| compound | space group | case | method | remark | result |
|---|---|---|---|---|---|
| Ba2MnZn2As2O2 | No. 139 | point defect V(As)^0, cell size N_atoms = 36 | HSE06 | doubtful | electron spin polarization in an energy window around EF -23.42 % |
| L12 MnPt3 | - | point defect Si(Pt), site fraction 1/24 | r2SCAN | - | electron spin polarization in an energy window around EF 20.95 %; total magnetization of the cell 34.95 μB; largest atomic spin magnetic moment 4.023 μB |
| Hf5Si3 | No. 193 | point defect Fe(Si), site fraction 1/12 | r2SCAN | - | electron spin polarization in an energy window around EF -0.99 % |
| MgEr2(001) surface | No. 139 | film thickness 13.2 Å | PBEsol | - | electron spin polarization in an energy window around EF -83.71 %; largest atomic spin magnetic moment 2.394 μB |
| Ni6ZnSn | No. 187 | point defect Zn(Ni)^0 (site 2 of 2), cell size N_atoms = 24 | HISS | doubtful | electron spin polarization in an energy window around EF -8.91 %; total magnetization of the cell 10.03 μB |
| Y2MnGa3(10-10) surface | No. 194 | film thickness 4.8 Å | HSEsol | - | electron spin polarization in an energy window around EF 23.81 %; largest atomic spin magnetic moment 4.176 μB |
| CoCr2Se4(001) surface | No. 12 | film thickness 10.9 Å | HSE06 | doubtful: the cells may differ in a second way, such as a distortion that only some of them made, so their differences needn't come from the stated change | electron spin polarization in an energy window around EF 99.99 %; largest atomic spin magnetic moment 3.101 μB |
| HfCrN | No. 129 | point defect Fe(Cr), site fraction 1/8 | r2SCAN | doubtful | electron spin polarization in an energy window around EF -3.96 %; largest atomic spin magnetic moment 2.375 μB |
| Fe3PtPd2(110) surface | No. 47 | film thickness 4.3 Å | BEEF-vdW | doubtful | electron spin polarization in an energy window around EF -66.44 % |
| FeCo2 | C2/m | (110) surface, 10.2 Å film | PBEsol | doubtful | electron spin polarization in an energy window around EF -62.46 % |
| Co2PtNi2 | I4/mmm | (110) surface, 3.6 Å film | r2SCAN | - | electron spin polarization in an energy window around EF -63.91 %; largest atomic spin magnetic moment 2.105 μB |
| Sc5CoAg4(110) surface | No. 123 | film thickness 6.9 Å | r2SCAN | doubtful | electron spin polarization in an energy window around EF 17.52 % |